DFT results

GGA-PBE predicts that Zr5Ge3 [P63/mcm] has an energy of formation of -0.81 eV per atom.